Computed values

We ran HSE06+SOC on free carriers (electrons) in tetragonal Li2(BF4)F (I41/amd, no. 141) and found that its thermoelectric power (TEP) at 600 K with doping of 1e+18 per cubic centimetre is -539 uV/K, its thermoelectric power (TEP) at 600 K with doping of 1e+19 per cubic centimetre is -342 uV/K, its thermoelectric power (TEP) at 600 K with doping of 1e+20 per cubic centimetre is -159 uV/K and its thermoelectric power (TEP) at 600 K with doping of 1e+21 per cubic centimetre is -44 uV/K.
When electrons in C6H8BKN4 (Cmc21) is calculated with r2SCAN+SOC, the thermoelectric power (TEP) at 300 K with doping of 1e+18 per cubic centimetre is -596 uV/K, the thermoelectric power (TEP) at 300 K with doping of 1e+19 per cubic centimetre is -399 uV/K, the thermoelectric power (TEP) at 300 K with doping of 1e+20 per cubic centimetre is -208 uV/K and the thermoelectric power (TEP) at 300 K with doping of 1e+21 per cubic centimetre is -59 uV/K.
We ran r2SCAN+U+rVV10 on monoclinic CoMn2O6 (C2/m, no. 12) (at T = 600 K) and found that its median phonon mean free path for heat conduction is 32 nm, its median v_g of heat-carrying phonons is 5.2 km/s and its median phonon lifetime (heat-carrying modes) is 6.3 ps.
When monoclinic Ga2Ge2O7 (C2/m, no. 12) is calculated with HSE06, the optical permittivity ε_opt is 3.41, the index of refraction (n) is 1.85, the Δn is 0.048, the sub-bandgap reflectance is 0.088 and the optical polarizability is 13.1 Å³ per formula unit.
We ran HSE06 on Co3O3(PO4) (R3m) and found that its optical permittivity ε_opt is 5.09, its index of refraction (n) is 2.26, its Δn is 0.227, its sub-bandgap reflectance is 0.149 and its optical polarizability is 16.9 Å³ per formula unit.
When holes in BaIr4S8 (C2/m) is calculated with r2SCAN+SOC (remark: The undoped crystal's own electrons and holes change the coefficient by 10 μV/K or more up to 10¹⁹ per cm³ at 900 K, and the second set's often at heavier doping and lower temperature too. Those values hang on the gap, and on giving electrons and holes the same relaxation time. r2SCAN usually makes a gap too narrow. HSE06 gives these bands a gap of 1.61 eV), the thermoelectric power (TEP) at 300 K with doping of 1e+18 per cubic centimetre is 652 uV/K, the thermoelectric power (TEP) at 300 K with doping of 1e+19 per cubic centimetre is 456 uV/K, the thermoelectric power (TEP) at 300 K with doping of 1e+20 per cubic centimetre is 270 uV/K and the thermoelectric power (TEP) at 300 K with doping of 1e+21 per cubic centimetre is 106 uV/K.
We ran r2SCAN on kagome FeSn (P6/mmm) and found that its average self-force constant of Fe is 132 N/m and its average self-force constant of Sn is 125 N/m.
We ran r2SCAN+SOC on trigonal WMoSeS3 (P3m1, no. 156) (remark: The undoped crystal's own electrons and holes change the coefficient by 10 μV/K or more up to 10¹⁹ per cm³ at 900 K, and the second set's often at heavier doping and lower temperature too. Those values hang on the gap, and on giving electrons and holes the same relaxation time. r2SCAN usually makes a gap too narrow. HSE06 gives these bands a gap of 1.08 eV) and found that its thermoelectric power of the undoped crystal at 600 K is -106 uV/K and its thermoelectric power of the undoped crystal at 900 K is -58 uV/K.